DFT results

DFT-r2SCAN gives PdCoGe₂(100) (Pmn2₁) (film 8.5 angstroms in thickness) a work function of 4.57 eV.

DFT-PBE gives a slab model of the (111) surface of Cd₃Nb (thickness ~12 Å, Pb replacing the outermost Cd atoms) a work function of 3.85 eV.

WC gives a sheet of W3ReS6Se2 (Cm) (2 layers) (remark: doubtful) a work function of 4.19 eV.

PBE+SOC predicts that NbTaC₂(110) (P4/mmm) (film 4.5 angstroms in thickness) has a work function of 3.33 eV.